Task: estimate the optB86b-vdW on r2SCAN geometries result for dissolved Rh in TiC (Fm-3m) (rich limits set by the pure elements or spontaneous vacancies, ignoring other compounds) (remark: the same calculation in r2SCAN missed its lab check).
Answer: equilibrium activation energy of diffusion by C vacancies, from its most stable site (Ti-rich) 3.65 eV and equilibrium activation energy of diffusion by C vacancies, from its most stable site (C-rich) 6.23 eV